Formula  Symmetry  Case  Functional  Remark  Critical defect concentration for a 10% drop in κL at room temperature [per cm³]  Critical defect concentration for a 50% drop in κL at room temperature [per cm³]
GaInO4Zn  #160  substitutional Sr impurity at the Ga site, ordered model, charge -1, no free-carrier scattering, averaged over directions  r²SCAN + T-matrix and Boltzmann transport  this method missed its lab check on dopants that give free carriers; the defect's scattering is probably a little low; the real, disordered material conducts heat much less well  2.3e+19  6.4e+20